First-principles data

1. Rh3Pu (No. 221), +3.6% biaxial strain in the (111) plane: LDA softest optical mode frequency at q = 0 (negative if unstable) 61.70 cm^-1
2. PdPt6Fe (No. 123): MACE-MPA-0 (machine-learned potential) softest optical mode frequency at q = 0 (negative if unstable) 79.38 cm^-1
3. C7H3F2N (No. 11), at 2 GPa: r2SCAN+D3(BJ) softest optical mode frequency at q = 0 (negative if unstable) 48.19 cm^-1
4. Pd5Mg2P2 (No. 123): PBEsol softest optical mode frequency at q = 0 (negative if unstable) 77.41 cm^-1
5. CsCrS2O8 (P-3): MACE-MPA-0 (machine-learned potential) softest optical mode frequency at q = 0 (negative if unstable) 65.04 cm^-1
6. MnC18N5H16O4 (P-1), +1.5% uniaxial strain along [001]: rVV10 (remark: doubtful: the cell isn't fully relaxed) softest optical mode frequency at q = 0 (negative if unstable) 31.42 cm^-1
7. Co4PtPd2Ni3 (P4mm): MACE-MPA-0 (machine-learned potential) softest optical mode frequency at q = 0 (negative if unstable) 53.64 cm^-1
8. Ni2SbPO8 (No. 44): PBEsol softest optical mode frequency at q = 0 (negative if unstable) 73.49 cm^-1
9. GaCu3Ti2 (No. 65): PBEsol softest optical mode frequency at q = 0 (negative if unstable) 107.2 cm^-1
10. Ni3RuV3Si5 (No. 160): MACE-MPA-0 (machine-learned potential) softest optical mode frequency at q = 0 (negative if unstable) 47.26 cm^-1
11. PdAuBaGe2 (No. 119): SevenNet-0 (machine-learned potential) softest optical mode frequency at q = 0 (negative if unstable) -39.52 cm^-1
12. TlBa2SbO6 (No. 148): HSE06 softest optical mode frequency at q = 0 (negative if unstable) 26.00 cm^-1
13. Ni2Ag7 (No. 139): EAM (force field) softest optical mode frequency at q = 0 (negative if unstable) 39.63 cm^-1
14. Sn3PdPt2LaCa2 (No. 38): r²SCAN softest optical mode frequency at q = 0 (negative if unstable) 68.27 cm^-1
15. Pb2TiBaO6 (No. 99): MACE-MPA-0 (machine-learned potential) softest optical mode frequency at q = 0 (negative if unstable) -73.75 cm^-1
16. CsBrF2 (R-3m): SOGGA softest optical mode frequency at q = 0 (negative if unstable) 47.63 cm^-1
17. V2TiBaO8 (No. 164): WC softest optical mode frequency at q = 0 (negative if unstable) -54.27 cm^-1
18. CsClF (I4/mmm): PBEsol softest optical mode frequency at q = 0 (negative if unstable) 35.87 cm^-1, average high-frequency dielectric constant 2.812, long-wavelength index of refraction (isotropic average) 1.677, ne − no 0.426
19. ZnSrSSe (No. 160): PBEsol softest optical mode frequency at q = 0 (negative if unstable) 54.11 cm^-1, average high-frequency dielectric constant 7.474, long-wavelength index of refraction (isotropic average) 2.734
20. Sn2Cu2Dy (No. 139): PET-OMat-S (machine-learned potential) softest optical mode frequency at q = 0 (negative if unstable) -29.20 cm^-1
21. C6H28N6S6Ge2 (No. 2): r²SCAN softest optical mode frequency at q = 0 (negative if unstable) 45.45 cm^-1, average high-frequency dielectric constant 3.187, long-wavelength index of refraction (isotropic average) 1.785
22. ZrAl2N (Cmmm): PET-OMAD-S (machine-learned potential) softest optical mode frequency at q = 0 (negative if unstable) 168.8 cm^-1
23. MoTi3S6Se2 (C2/m): PET-MAD-S 1.6 (machine-learned potential) softest optical mode frequency at q = 0 (negative if unstable) 82.49 cm^-1
24. Nb3VSi2Sn2 (P-6m2): PET-OMat-S (machine-learned potential) softest optical mode frequency at q = 0 (negative if unstable) 52.54 cm^-1
25. Zr3Al4 (Immm): PET-OMat-S (machine-learned potential) softest optical mode frequency at q = 0 (negative if unstable) 93.45 cm^-1
26. Pd2PtCo (No. 47): PBEsol softest optical mode frequency at q = 0 (negative if unstable) 102.3 cm^-1
27. Cu2Ag2Ru3 (No. 107): SevenNet-0 (machine-learned potential) softest optical mode frequency at q = 0 (negative if unstable) 43.18 cm^-1
28. C18H8B2N4O4 (No. 2), at 2 GPa: CHGNet 0.3.0+D3(BJ) (machine-learned potential) softest optical mode frequency at q = 0 (negative if unstable) -41.10 cm^-1
29. ordered Mg0.25Cd0.75ZrBi (No. 38): PET-OMat-S (machine-learned potential) softest optical mode frequency at q = 0 (negative if unstable) 43.55 cm^-1
30. ordered BeAg2Si0.5Ge0.5Se4 (No. 38): PET-MAD-S 1.6 (machine-learned potential) softest optical mode frequency at q = 0 (negative if unstable) 29.48 cm^-1
31. Mo3Nb2Ti (No. 65): PET-MAD-S 1.6 (machine-learned potential) softest optical mode frequency at q = 0 (negative if unstable) 124.7 cm^-1
32. Cs2UO2Cl4 (C2/m), +2.25% biaxial strain in the (001) plane: PBEsol softest optical mode frequency at q = 0 (negative if unstable) 32.70 cm^-1, average high-frequency dielectric constant 2.931, long-wavelength index of refraction (isotropic average) 1.712; vs experimental value: unstrained Cs2UO2Cl4 (C2/m): refractive index = 1.687 (at 589 nm, greatest principal value)